Simulation summary

Cd$_{3}$PbSnSe$_{2}$Te$_{3}$ [C2] by HSE06 (remark: doubtful: it includes the strain energy of another functional's geometry) => enthalpy of mixing ΔH$_{mix}$ from the Imm2 end members Pb$_{4}$SnSe$_{2}$Te$_{3}$ and Cd$_{4}$SnSe$_{2}$Te$_{3}$ 7.972 meV atom⁻¹